With DFT (PBE), we obtain for hexagonal PtPdSi [P63/mmc] (on the lattice of PtNiSi) a D(E) averaged from about 0.2 eV below to about 0.2 eV above EF of 0.476 states/eV per atom.

With rVV10, we obtain for hexagonal PbCdS2 [P-6m2] (on the lattice of PbZnS2) a D(E) averaged from about 0.2 eV below to about 0.2 eV above EF of 0.546 states/eV per atom.